Simulation summary

PET-OMat-S+D3(BJ) (machine-learned potential) gives AuAlS$_{2}$ [R$\bar{3}$m] an elastic constant C$_{44}$ of 3.53 GPa, a polycrystalline Poisson's ratio ν (Hill average) of 0.391, a longitudinal wave velocity of the polycrystalline aggregate of 4.292 km s⁻¹, a polycrystalline shear wave velocity of 1.817 km s⁻¹ and a Θ$_{D}$ (elastic) of 229.1 K. SevenNet-l3i5 (machine-learned potential) predicts that BaTiP$_{2}$O$_{8}$ [P$\bar{3}$] has an elastic constant C$_{44}$ of 26.09 GPa, a Γ-point frequency of the computational cell's topmost phonon branch of 1118 cm^-1, a polycrystalline Poisson's ratio ν (Hill average) of 0.199, a longitudinal wave velocity of the polycrystalline aggregate of 4.731 km s⁻¹, a polycrystalline shear wave velocity of 2.901 km s⁻¹ and a Θ$_{D}$ (elastic) of 393.9 K. EAM (force field) predicts that Co$_{4}$Pt$_{3}$ [I4/mmm] has an elastic constant C$_{44}$ of 98.47 GPa, a polycrystalline Poisson's ratio ν (Hill average) of 0.365, a longitudinal wave velocity of the polycrystalline aggregate of 4.331 km s⁻¹, a polycrystalline shear wave velocity of 1.998 km s⁻¹ and a Θ$_{D}$ (elastic) of 287.9 K. PBEsol predicts that Co$_{6}$BSn$_{2}$ [Fm$\bar{3}$m] has an elastic constant C$_{44}$ of 120.7 GPa, a highest spin magnetic moment among all atomic sites of 0.097 Bohr magnetons, a polycrystalline Poisson's ratio ν (Hill average) of 0.273, a longitudinal wave velocity of the polycrystalline aggregate of 6.020 km s⁻¹, a polycrystalline shear wave velocity of 3.365 km s⁻¹ and a Θ$_{D}$ (elastic) of 494.7 K. PET-OMat-S (machine-learned potential) predicts that CaCo$_{2}$SiGe [I4mm] has an elastic constant C$_{44}$ of 71.09 GPa and a polycrystalline Poisson's ratio ν (Hill average) of 0.228. SevenNet-l3i5 (machine-learned potential) predicts that Co4Pd3Ni3 [P3m1] has an elastic constant C$_{44}$ of 44.47 GPa and a polycrystalline Poisson's ratio ν (Hill average) of 0.355. SevenNet-l3i5 (machine-learned potential) predicts that GaNbO$_{4}$ [I4$_{1}$md] has an elastic constant C$_{44}$ of 76.08 GPa, a polycrystalline Poisson's ratio ν (Hill average) of 0.322, a longitudinal wave velocity of the polycrystalline aggregate of 7.335 km s⁻¹, a polycrystalline shear wave velocity of 3.757 km s⁻¹ and a Θ$_{D}$ (elastic) of 557.2 K. PET-OMat-S (machine-learned potential) gives Co$_{2}$Ni$_{3}$Si$_{10}$ [I4/mmm] an elastic constant C$_{44}$ of 62.02 GPa and a polycrystalline Poisson's ratio ν (Hill average) of 0.354. PBEsol predicts that CaSnS$_{2}$ [P4/mmm] has an elastic constant C$_{44}$ of 18.72 GPa, a polycrystalline Poisson's ratio ν (Hill average) of 0.273, a longitudinal wave velocity of the polycrystalline aggregate of 5.144 km s⁻¹, a polycrystalline shear wave velocity of 2.876 km s⁻¹ and a Θ$_{D}$ (elastic) of 334.4 K. PET-OMAD-S (machine-learned potential) gives MgZrPd2 [P4/mmm] an elastic constant C$_{44}$ of 50.96 GPa and a polycrystalline Poisson's ratio ν (Hill average) of 0.376. PET-MAD-S 1.6 (machine-learned potential) predicts that Sc5GeTe4 [I4/m] has an elastic constant C$_{44}$ of 24.92 GPa, a polycrystalline Poisson's ratio ν (Hill average) of 0.268, a longitudinal wave velocity of the polycrystalline aggregate of 4.480 km s⁻¹, a polycrystalline shear wave velocity of 2.523 km s⁻¹ and a Θ$_{D}$ (elastic) of 287.1 K. PBEsol gives RuFeCoGa [F$\bar{4}$3m] an elastic constant C$_{44}$ of 128.2 GPa, a highest spin magnetic moment among all atomic sites of 2.737 Bohr magnetons and a polycrystalline Poisson's ratio ν (Hill average) of 0.326. SevenNet-0+D3(BJ) (machine-learned potential) predicts that LaFI$_{2}$ [P6$_{3}$/mmc] has an elastic constant C$_{44}$ of 5.02 GPa and a polycrystalline Poisson's ratio ν (Hill average) of 0.303. PET-OMat-S+D3(BJ) (machine-learned potential) gives Mg$_{2}$Ga$_{2}$S$_{2}$Se$_{3}$ [P$\bar{3}$m1] an elastic constant C$_{44}$ of 13.17 GPa and a polycrystalline Poisson's ratio ν (Hill average) of 0.268. EAM (force field) predicts that Co2Cu2Al [I4/mmm] has an elastic constant C$_{44}$ of 85.30 GPa, a polycrystalline Poisson's ratio ν (Hill average) of 0.356, a longitudinal wave velocity of the polycrystalline aggregate of 4.300 km s⁻¹, a polycrystalline shear wave velocity of 2.035 km s⁻¹ and a Θ$_{D}$ (elastic) of 294.5 K. MEAM (force field) gives Co$_{2}$Ni$_{3}$ [R$\bar{3}$m] an elastic constant C$_{44}$ of 83.15 GPa, a polycrystalline Poisson's ratio ν (Hill average) of 0.310, a longitudinal wave velocity of the polycrystalline aggregate of 6.181 km s⁻¹, a polycrystalline shear wave velocity of 3.241 km s⁻¹ and a Θ$_{D}$ (elastic) of 485.6 K. r²SCAN gives LuSeH [P-6m2] an elastic constant C$_{44}$ of 71.17 GPa, a polycrystalline Poisson's ratio ν (Hill average) of 0.189, a longitudinal wave velocity of the polycrystalline aggregate of 4.537 km s⁻¹, a polycrystalline shear wave velocity of 2.809 km s⁻¹ and a Θ$_{D}$ (elastic) of 369.6 K. PET-OMat-S+D3(BJ) (machine-learned potential) gives PbBrI [P$\bar{6}$2m] an elastic constant C$_{44}$ of 20.80 GPa and a polycrystalline Poisson's ratio ν (Hill average) of 0.385. HSE06 predicts that ZrGeO$_{4}$ [I4$_{1}$/amd] has an elastic constant C$_{44}$ of 93.33 GPa, a polycrystalline Poisson's ratio ν (Hill average) of 0.313, a longitudinal wave velocity of the polycrystalline aggregate of 7.909 km s⁻¹, a polycrystalline shear wave velocity of 4.129 km s⁻¹ and a Θ$_{D}$ (elastic) of 605.8 K. PET-OMat-S (machine-learned potential) gives ScRu$_{2}$CoGa$_{4}$ [R$\bar{3}$m] an elastic constant C$_{44}$ of 52.59 GPa, a polycrystalline Poisson's ratio ν (Hill average) of 0.360, a longitudinal wave velocity of the polycrystalline aggregate of 4.736 km s⁻¹, a polycrystalline shear wave velocity of 2.212 km s⁻¹ and a Θ$_{D}$ (elastic) of 303.9 K. MACE-MPA-0 (machine-learned potential) predicts that Ta$_{3}$Nb$_{4}$N$_{7}$ [P3m1] has an elastic constant C$_{44}$ of 126.1 GPa and a polycrystalline Poisson's ratio ν (Hill average) of 0.312. PET-OMAD-S (machine-learned potential) predicts that Pb$_{3}$Sn$_{2}$SeTe$_{4}$ [I4/mmm] has an elastic constant C$_{44}$ of 8.52 GPa, a polycrystalline Poisson's ratio ν (Hill average) of 0.286, a longitudinal wave velocity of the polycrystalline aggregate of 3.004 km s⁻¹, a polycrystalline shear wave velocity of 1.645 km s⁻¹ and a Θ$_{D}$ (elastic) of 173.0 K. PET-MAD-S 1.6+D3(BJ) (machine-learned potential) gives FrSnAs [P63mc] an elastic constant C$_{44}$ of 14.65 GPa, a polycrystalline Poisson's ratio ν (Hill average) of 0.274, a longitudinal wave velocity of the polycrystalline aggregate of 2.791 km s⁻¹, a polycrystalline shear wave velocity of 1.558 km s⁻¹ and a Θ$_{D}$ (elastic) of 155.4 K. r²SCAN gives LiZn$_{2}$GaSe$_{4}$ [I$\bar{4}$2m] an elastic constant C$_{44}$ of 35.32 GPa, a polycrystalline Poisson's ratio ν (Hill average) of 0.294, a longitudinal wave velocity of the polycrystalline aggregate of 4.260 km s⁻¹, a polycrystalline shear wave velocity of 2.300 km s⁻¹ and a Θ$_{D}$ (elastic) of 269.2 K. EAM (force field) gives Co2AgAl4 [R-3m] (remark: doubtful: it relaxed to a cell whose proportions differ from the given one's by over 8%) an elastic constant C$_{44}$ of 35.64 GPa, a polycrystalline Poisson's ratio ν (Hill average) of 0.329, a longitudinal wave velocity of the polycrystalline aggregate of 5.553 km s⁻¹, a polycrystalline shear wave velocity of 2.804 km s⁻¹ and a Θ$_{D}$ (elastic) of 379.0 K. SevenNet-0 (machine-learned potential) gives La3Ti2N6 [I4/mmm] an elastic constant C$_{44}$ of 43.57 GPa, a polycrystalline Poisson's ratio ν (Hill average) of 0.338, a longitudinal wave velocity of the polycrystalline aggregate of 5.976 km s⁻¹, a polycrystalline shear wave velocity of 2.955 km s⁻¹ and a Θ$_{D}$ (elastic) of 403.5 K. PET-OMat-S (machine-learned potential) predicts that Fe$_{4}$PtPd$_{2}$Ni$_{3}$ [P4mm] has an elastic constant C$_{44}$ of 98.30 GPa, a polycrystalline Poisson's ratio ν (Hill average) of 0.318, a longitudinal wave velocity of the polycrystalline aggregate of 5.133 km s⁻¹, a polycrystalline shear wave velocity of 2.652 km s⁻¹ and a Θ$_{D}$ (elastic) of 378.7 K. PET-OMat-S (machine-learned potential) predicts that La$_{6}$RhCo$_{2}$ [P$\bar{3}$1m] has an elastic constant C$_{44}$ of 5.92 GPa, a polycrystalline Poisson's ratio ν (Hill average) of 0.313, a longitudinal wave velocity of the polycrystalline aggregate of 2.397 km s⁻¹, a polycrystalline shear wave velocity of 1.252 km s⁻¹ and a Θ$_{D}$ (elastic) of 131.2 K. PET-OMAD-S (machine-learned potential) gives Cu3SbTe4 [I-42m] an elastic constant C$_{44}$ of 23.84 GPa, a Γ-point frequency of the computational cell's topmost phonon branch of 187.0 cm^-1, a polycrystalline Poisson's ratio ν (Hill average) of 0.359, a longitudinal wave velocity of the polycrystalline aggregate of 3.528 km s⁻¹, a polycrystalline shear wave velocity of 1.656 km s⁻¹ and a Θ$_{D}$ (elastic) of 184.1 K. MACE-MPA-0+D3(BJ) (machine-learned potential) gives Cs$_{2}$ScCoBr$_{6}$ [P$\bar{3}$m1] an elastic constant C$_{44}$ of 5.44 GPa, a polycrystalline Poisson's ratio ν (Hill average) of 0.278, a longitudinal wave velocity of the polycrystalline aggregate of 2.314 km s⁻¹, a polycrystalline shear wave velocity of 1.284 km s⁻¹ and a Θ$_{D}$ (elastic) of 134.2 K. SevenNet-0 (machine-learned potential) gives BaTiV2O8 [P-3m1] an elastic constant C$_{44}$ of 21.29 GPa, a polycrystalline Poisson's ratio ν (Hill average) of 0.335, a longitudinal wave velocity of the polycrystalline aggregate of 5.104 km s⁻¹, a polycrystalline shear wave velocity of 2.543 km s⁻¹ and a Θ$_{D}$ (elastic) of 334.7 K. r²SCAN gives YMnGe [P4/nmm] (remark: doubtful) an elastic constant C$_{44}$ of 60.11 GPa, a polycrystalline Poisson's ratio ν (Hill average) of 0.201, a longitudinal wave velocity of the polycrystalline aggregate of 5.354 km s⁻¹, a polycrystalline shear wave velocity of 3.274 km s⁻¹ and a Θ$_{D}$ (elastic) of 393.4 K.